| compound | symmetry | system | method | mean isomer shift δ with respect to CaSnO3 or SnO2 [mm/s] |
|---|---|---|---|---|
| Y2Pd4InSn3 | P-4m2 | 119Sn Mössbauer spectrum | r2SCAN | 1.63 |
| AuSn3As | C2/m | 119Sn Mössbauer spectrum | r2SCAN+rVV10 | 2.36 |
| V12FeSn3 | Pmmm | 119Sn Mössbauer spectrum | r2SCAN | 1.45 |
| MgInSn6 | P4/mmm | 119Sn Mössbauer spectrum | r2SCAN | 2.82 |